DFT results

LiNbO3-type ZnTiO₃, substitutional Pd on the Ti site, on 1 of 8 sublattice sites / DFT-LDA (remark: doubtful: it includes the strain energy of another functional's geometry) / ΔE_sub: 8.33 eV
Ca₄AgCuN₂(010) surface (Amm2), 5.3-Å-thick slab / HSE (remark: doubtful: it includes the strain energy of another functional's geometry) / surface energy σ: 1.17 J/m2
MgZn₇S₄Se₄ (P3m1), neutral missing S atom (site 3 of 4), 48-atom supercell / DD-r2SCANH / calculated largest eigenvalue gap in the neighborhood of the Fermi level: 2.854 eV / calculated energy of the lowest unoccupied state relative to the highest occupied state: 2.854 eV
Mn₃Ir₃Co₃Pb₂Si (Imm2) / GGA-PBEsol / calculated band gap Eg: 0.00 eV
Cd₂Zn₃Te₅ (Cm) / HISS / calculated largest eigenvalue gap in the neighborhood of the Fermi level: 2.190 eV / calculated energy of the lowest unoccupied state relative to the highest occupied state: 2.190 eV; vs experiment: Cd0.4Zn0.6Te (alloy, zincblende, F-43m): optical gap 1.7 eV (film, direct, thermally evaporated, annealed at 400 C in Ar, UV-VIS-NIR spectroscopy)
Co₂Pt₃Cu(110) surface (P4/mmm), 7.6-Å-thick slab / HSE (remark: doubtful: it includes the strain energy of another functional's geometry) / surface energy σ: 1.81 J/m2
Rb₃KZn₂Ge₂ (Pm), neutral missing Ge atom (site 2 of 2), 32-atom host supercell, chemical potentials taken from the elemental phases / r2SCAN+D3(BJ) (remark: doubtful) / ΔEf: 2.29 eV
YZn2Ga (P63/mmc), (10-10) surface, 7.4 Å film / HSE / mean density of states in a window of roughly ±0.2 eV centred on EF: 0.357 states/eV per atom
Y₂Ni₂Cu₃(100) surface (C2/m), 13.2-Å-thick slab / rev-vdW-DF2 / E_vac − EF: 3.39 eV
TiV₈Mo₃ (P3m1), substitutional W on the Mo site (next to 3 Mo, 1 Ti and 12 V), on 1 of 9 sublattice sites / HSE / ΔE_sub: -0.20 eV
Ga₃Al₂As₃PSb (C2) / GGA-PBEsol / cell volume per atom: 23.4 Å³/atom
IrSi(010) surface (P2₁/c), 11.4-Å-thick slab / HSE (remark: doubtful: it includes the strain energy of another functional's geometry) / surface energy σ: 2.37 J/m2
Sc4RuRh2Sn (R-3m), neutral Sc-on-Ru antisite, 32-atom cell, from the pure elements / r2SCAN+SOC (remark: doubtful: it includes the strain energy of another functional's geometry) / ΔEf: 2.32 eV
Y3NiGa3Si2 (P31m), neutral Si vacancy, 27-atom cell / GGA-PBEsol / mean density of states in a window of roughly ±0.4 eV centred on EF: 0.426 states/eV per atom
Ti₃W₅ (C2/m), neutral missing W atom (next to 2 Ti and 12 W), supercell of 24 atoms, under titanium-rich conditions / SOGGA (remark: doubtful: it includes the strain energy of another functional's geometry) / ΔEf: 4.78 eV
Ba4Mg5Y (P4/mmm), (110) surface, 11.6 Å film / HSE (remark: doubtful: it includes the strain energy of another functional's geometry) / surface energy σ: 0.47 J/m2
FeCo₃Ga₂ (P4/mmm), substitutional Zn on the Fe site, on 1 of 4 sublattice sites / r²SCAN (remark: doubtful: the cells may be in different spin or electronic states, so their differences needn't come from the stated change) / mean density of states in a window of roughly ±0.4 eV centred on EF: 0.416 states/eV per atom / electron spin polarization in an energy window around EF: -9.70 % / net spin magnetic moment per cell: 15.15 Bohr magnetons
BiIn₃S₆(010) surface (P2₁/m), 3.9-Å-thick slab / HSE / calculated smallest direct gap: 2.876 eV
SiO₂ (Ama2), substitutional H on the O site (site 1 of 3), on 1 of 32 sublattice sites / r²SCAN / ΔE_sub: 7.13 eV
GaGeO3 (P-31m) / DFT-LDA / calculated band gap Eg: 2.29 eV
Ba₂Sr₂P₂O(100) surface (I4/mmm), 4.8-Å-thick slab / r2SCAN+D4 / surface energy σ: 0.65 J/m2
NaAcPb₂S₄ (I4/mmm) / AM05 / calculated largest eigenvalue gap in the neighborhood of the Fermi level: 0.946 eV / calculated energy of the lowest unoccupied state relative to the highest occupied state: 0.946 eV
Zr6MoAg (C2/m) / BEEF-vdW / mean density of states in a window of roughly ±0.2 eV centred on EF: 1.070 states/eV per atom
ScHf₅N₆ (C2/m), neutral missing Hf atom (site 3 of 3), 36-atom supercell / HSE / mean density of states in a window of roughly ±0.4 eV centred on EF: 0.177 states/eV per atom